Compound	Symmetry	System	Method	Remark	Result
α-magnesium silver antimonide	-	neodymium-on-silver substitution, position 4a, x/a = 0, y/b = 0, z/c = 0.25	r2SCAN with HSE06 band edges	further charges may be stable; 4f levels left out	(2+/+) double donor level above the valence band 0.21 eV; (2+/+) double donor level below the conduction band 0.09 eV
Be2Ge2AsP3	C2	hydrogen at an interstitial site (H_{i})	r2SCAN with HSE06 band edges	-	(+/-) transition level above the valence band 1.11 eV; (+/-) transition level below the conduction band 0.37 eV
beta-hafnium molybdate	C2/c	niobium at the molybdenum position (Nb_{Mo})	r2SCAN with HSE06 band edges	further charges may be stable	(2+/+) double donor level above the valence band 1.06 eV; (2+/+) double donor level below the conduction band 3.31 eV; (+/-) transition level above the valence band 1.43 eV; (+/-) transition level below the conduction band 2.95 eV
AgBSe2	I-42d	vacant silver site (Va_{Ag})	r2SCAN with HSE06 band edges	-	(0/-) acceptor level above the valence band 0.06 eV; (0/-) acceptor level below the conduction band 2.56 eV
4H-silicon carbide	-	carbon–aluminum complex (C_{i}–Al_{Si})	HSE06	-	(-/2-) double acceptor level above the valence band 3.12 eV; (-/2-) double acceptor level below the conduction band 0.02 eV
α-beryllium oxide	-	boron–boron complex (B_{Be}–B_{Be})	HSE06	-	(2+/0) transition level above the valence band 6.07 eV; (2+/0) transition level below the conduction band 3.51 eV; (0/-) acceptor level above the valence band 7.50 eV; (0/-) acceptor level below the conduction band 2.08 eV; (-/2-) double acceptor level above the valence band 7.78 eV; (-/2-) double acceptor level below the conduction band 1.79 eV
Sc2S3 (scandium(III) sulfide)	C2/m	zinc at the scandium position (Zn_{Sc}), 4g site at (0, 0.33, 0)	r2SCAN with HSE06 band edges	further charges may be stable	(+/-) transition level above the valence band 0.29 eV; (+/-) transition level below the conduction band 1.62 eV
Bi3In5S12	C2/m	S vacancy, site 4i at 0.19 0 0.35	HSE06	further charges may be stable	(2+/0) transition level above the valence band 1.63 eV; (2+/0) transition level below the conduction band 0.45 eV
sodalite-type Mg4P6N12S	-	oxygen at the nitrogen position (O_{N})	HSE06	-	(+/-) transition level above the valence band 4.07 eV; (+/-) transition level below the conduction band 2.28 eV
Ba2Y2O5	C2/m	native yttrium interstitial (Y_{i})	HSE06	-	(3+/2+) triple donor level above the valence band 4.02 eV; (3+/2+) triple donor level below the conduction band 0.33 eV
Na2PdO2	Immm	magnesium at the sodium position (Mg_{Na})	HSE06	further charges may be stable	(+/0) donor level above the valence band 2.26 eV; (+/0) donor level below the conduction band 0.84 eV
2H-aluminum nitride	-	zinc–sulfur complex (Zn_{Al}–S_{N})	PBE0	at or just beyond a band edge in HSE06	(0/-) acceptor level above the valence band 6.09 eV; (0/-) acceptor level below the conduction band 0.23 eV